Calculated properties

- K₂(SH)I (No. 11): r2SCAN+rVV10 occupation n_5p per I atom 5.7, mean energy of the filled iodine 5p states measured from the valence band edge -1.00 eV
- CaSn(SO₄)₂ (No. 164): DFT (r2SCAN) energy above the convex hull 130 meV/atom, cohesion energy 4.65 eV atom⁻¹, volumetric mass density 3.28 g/cm3, heat of formation with spin-orbit effects included -1.820 eV atom⁻¹